Calculated properties

formula  symmetry  theory  mean atomic volume [Å3/atom]
IrLa$_{6}$Ni$_{2}$  P2$_{1}$/c  DFT-r2SCAN  30.2